## K2RhCl5·H2O (Pnma)
hybrid DFT (HSE06) results
calculated smallest direct gap: 3.11 eV

## Sb2As2Se5I2 (P2)
r2SCAN+rVV10 results
heat of formation: -0.21 eV atom⁻¹

## C11b CuZr2
DFT-PBE results
net spin moment: 0.00 Bohr magnetons per atom

## Zr5Sn3B (P63/mcm)
a learned potential, at 300 K with vibrations, on a structure that the potential relaxed and DFT didn't results
vibrationally corrected equilibrium volume at 300 K (machine learning interatomic potential): 20.08 A^3/atom

## Sn7Rh3 (Im-3m)
a learned potential, quasi-harmonic to first order, on a structure that the potential relaxed and DFT didn't results
linear thermal expansion coefficient α_c at 300 K calculated with a machine learning interatomic potential: 11.8 10⁻⁶/K

## RbBr5 (P63/mmc)
r2SCAN+rVV10 results
heat of formation: -0.63 eV atom⁻¹

## Al2GaNa3F12 (P1)
DFT (r2SCAN) results
heat of formation: -3.37 eV atom⁻¹

## SnCaP2S6 (P21)
r2SCAN+rVV10 results
heat of formation: -0.84 eV atom⁻¹

## defect chalcopyrite Al2HgSe4 (I-4)
hybrid DFT (HSE06) results
calculated VBM–CBM gap: 2.42 eV

## V2CaO6 (I4/mmm)
DFT (r2SCAN) results
heat of formation: -2.68 eV atom⁻¹
measured: V2CaO6 (C2/m): formation enthalpy -2329.3 kJ/mol (single crystal, 298 K)

## OsV3Ta2 (R-3m)
linear response in PBEsol results
λ: 0.38

## LaRh3Be2 (P6/mmm)
PBEsol with the coupling to phonons results
linear specific heat coefficient: 10.80 mJ/(mol K²)

## NiSc (Pm-3m), wavelength: 555, thickness: 10
PBEsol, from the optical spectrum results
Drude plasma frequency: 6.46 eV

## Ga3Zr5H (P63/mcm)
DFT (r2SCAN) results
heat of formation: -0.61 eV atom⁻¹

## LiGaO2 (I41/amd)
hybrid DFT (HSE06) results
heat of formation: -2.03 eV atom⁻¹

## ordered GeTe0.5Se0.25S0.25 (Cm)
an independent-particle absorption spectrum (r2SCAN, shifted to HSE06's gap) results
optical absorption edge taken at α = 1 μm⁻¹: 1.04 eV
IPA optical dielectric constant: 25.59
difference in optical absorption threshold between polarizations: 0.16 eV
calculated offset of the absorption edge above E_g: 0.10 eV

## BiI2Br (Pnma)
r2SCAN+D4 results
electron effective mass: 0.58 m_e

## CuCsF6 (R-3)
r2SCAN+rVV10 results
heat of formation: -1.69 eV atom⁻¹

## NiY (Cmcm)
DFT (r2SCAN) results
heat of formation: -0.37 eV atom⁻¹

## CuKCsI3 (Cmcm), NM calculation
r2SCAN+rVV10 results
heat of formation: -1.19 eV atom⁻¹

## Cu2Pt4Rh3 (P-3m1)
DFT-PBEsol results
volume: 13.8 A^3/atom

## PbAg3SeI3 (R3m)
HSE06 with spin-orbit coupling results
overall single-axis fraction of the CBM spin texture (HSE06): 50 %
HSE06 lowest direct band gap minus fundamental band gap, both including spin–orbit coupling: 0.00 eV
valley splitting at the valence band maximum (HSE06): 0.000 meV

## TiBeSr3N4 (Pnna)
a learned potential, on a structure that the potential relaxed and DFT didn't results
V_MLIP (MLIP-relaxed geometry, not DFT-relaxed): 15.16 A^3/atom
formation energy from a machine-learning potential on its own relaxed structure without DFT relaxation: -1.144 eV atom⁻¹
MLIP energy above competing phases (MLIP-relaxed structure, no DFT relaxation): 38 meV per atom

## pyrargyrite Ag3SbS3 (R3c)
hybrid DFT (HSE06) results
calculated VBM–CBM gap: 1.46 eV
measured: optical gap 1.93 eV (pyrargite, single crystal, 300 K, absorption edge)

## Zn2Au2Sb (I4/mmm)
DFT-PBEsol results
ρ: 11.73 g/cm^3
DOS at the Fermi level: 0.35 per eV per atom

## AuCl (I41/amd)
optB86b-vdW results
net spin moment: 0.00 Bohr magnetons per atom

## NaTaS3 (Pnma)
DFT (r2SCAN) results
net spin moment: 0.00 Bohr magnetons per atom

## LiY3SiSe7 (P63)
DFT (r2SCAN) results
ε_∞ (r2SCAN): 7.61

## CuY2Si3 (P6/mmm)
DFT (r2SCAN) results
net spin moment: 0.00 Bohr magnetons per atom

## Cu3TeS2 (P3m1)
DFT (r2SCAN) results
ρ: 5.69 g/cm^3
cohesive energy of the solid: 3.43 eV atom⁻¹
DOS at the Fermi level: 0.384 per eV per atom

## alpha-ZrNI (Pmmn)
vdW-DF-cx results
net spin moment: 0.00 Bohr magnetons per atom

## PdTe4Se3 (R-3m)
r2SCAN+rVV10, from the optical spectrum results
Drude plasma frequency: 6.41 eV